DFT results

NF3 over fluorinated m-HfO2(001) (7.6 F_br per nm²), coverage 0.95 × 10¹⁴ cm⁻², molecular state | r2SCAN+rVV10 (remark: one of several forms of this termination; the surface is metastable, as it has a lower form; at best metastable, as a reacted form is lower in r2SCAN+rVV10) | shortest N(adsorbate)-Hf(surface) bond length: 2.63 Å | maximum adsorption-induced F–N bond length change: -0.022 Å